Calculated properties

Calculations on Ar_i in rutile GeO2 (space group #136) with DD-RSH-CAM (remark: the carriers may be the host's own; a lower state may be missing; this method missed its lab check) yield a lowest value of q among the stable charge states of 0.00 e. Calculations on interstitial C in GaAlSb2 (space group P-4m2) (an ordered alloy) with DD-RSH-CAM (remark: a charge may not be stable; a lower state may be missing; this method missed its lab check) yield a lowest value of q among the stable charge states of -2 e. With r2SCAN+rVV10 with HSE06 band edges, we obtain for interstitial Si in Mg3CdTe4 (space group P-43m) (an ordered alloy) (remark: a lower state may be missing; a charge may not be stable; a further charge may be stable) a lowest value of q among the stable charge states of -2 e. Calculations on Ir on Te's site in α-TeO2 (space group P41212) with r2SCAN with HSE06 band edges (remark: a further charge may be stable; the carriers may be the host's own; a charge may not be stable) yield a lowest value of q among the stable charge states of -5 e. Calculations on Si_i in cubic GaAl3P4 (space group #215) (ordered alloy) with HSE06 (remark: a lower state may be missing; a charge may not be stable; this method missed its lab check) yield a lowest value of q among the stable charge states of -1 e. Calculations on B_S in 1T-HfS2 (space group #164) with r2SCAN+rVV10 with HSE06 band edges (remark: a charge may not be stable; a further charge may be stable) yield a lowest value of q among the stable charge states of -3 e. With DD-RSH-CAM, we obtain for interstitial Pd in Ge4Se3S (space group P-1) (an ordered alloy) (remark: a lower state may be missing; a further charge may be stable; this method missed its lab check) a lowest value of q among the stable charge states of 0.00 e. With r2SCAN+rVV10 with HSE06 band edges, we obtain for Cl_i in B1 PbSe (remark: a lower state may be missing; this method missed its lab check) a lowest value of q among the stable charge states of -1 e. With r2SCAN+rVV10 with HSE06 band edges, we obtain for Pd on Al's site in AlSb (space group F-43m) (remark: a charge may not be stable; a further charge may be stable) a lowest value of q among the stable charge states of -3 e. With HSE06, we obtain for Nb_Sb in rhombohedral Sb2Te3 (space group #166) (remark: this method missed its lab check) a lowest value of q among the stable charge states of 0.00 e. Calculations on Co_C in orthorhombic Si2CN4 (space group #41) with HSE06 (remark: a charge may not be stable; the carriers may be the host's own; this method missed its lab check) yield a lowest value of q among the stable charge states of -3 e. With DD-RSH-CAM, we obtain for Ba_Al in B3 AlP (remark: a further charge may be stable; this method missed its lab check) a lowest value of q among the stable charge states of -1 e.